Task: estimate the HSE06-D3(BJ) on r2SCAN+rVV10 geometries result for a bilayer of WSSe (S-W-Se from the bottom) on MoSSe (S-Mo-Se from the bottom) in AbA BcB stacking (atomic planes listed from the bottom, A/B/C for anions, layers strained to share one in-plane unit cell) (remark: not checked against measurements).
Answer: potential step (top vacuum minus bottom vacuum) 1446.5 mV

Q: What does HSE06-D3(BJ) on r2SCAN+rVV10 geometries give for 5-layer MoS2 with AbA BcB AbA CaC AcA stacking (site order: bottom to top, uppercase = anion) (remark: not checked against measurements)?
A: The potential step (top vacuum minus bottom vacuum) is 52.8 mV and the out-of-plane 2D polarization (positive upward) is 0.468 pC/m.

Q: What does HSE06-D3(BJ) on r2SCAN+rVV10 geometries give for a parallel bilayer of PtSe2 on SnS2 midway between AbC AbC and AbC BcA stacking (sites lettered from the bottom, anions in capitals, strained to a common lattice) (remark: not checked against measurements)?
A: The potential step (top vacuum minus bottom vacuum) is -40.3 mV.

Q: What does rev-vdW-DF2 give for a 180°-twisted bilayer with a lower MoS2 layer on AbA sites and an upper WS2 layer on BaB sites (atomic planes listed from the bottom, A/B/C for anions, layers strained to share one in-plane unit cell) (remark: not checked against measurements)?
A: The potential step (top vacuum minus bottom vacuum) is 34.9 mV, the interlayer shear phonon frequency with the layers treated as rigid is 20.1 1/cm and the out-of-plane rigid-layer mode frequency is 35.1 1/cm.

Q: What does optB86b-vdW give for a parallel bilayer of BN in Ab Bc stacking (under a vertical pressure of 2 GPa, sites lettered from the bottom, anions in capitals) (remark: not checked against measurements)?
A: The potential step (top vacuum minus bottom vacuum) is 199.0 mV, the interlayer shear phonon frequency with the layers treated as rigid is 44.6 1/cm, the out-of-plane rigid-layer mode frequency is 114.4 1/cm and the average electrostatic potential at the top-layer atoms relative to the bottom-layer atoms is 193.0 mV.

Task: estimate the HSE06-D3(BJ) on r2SCAN+rVV10 geometries result for a 5-layer stack of WS2 in AbA BaB AcA CaC AcA stacking (site order: bottom to top, uppercase = anion) (remark: not checked against measurements).
Answer: potential step (top vacuum minus bottom vacuum) -50.0 mV and out-of-plane 2D polarization (positive upward) -0.443 pC/m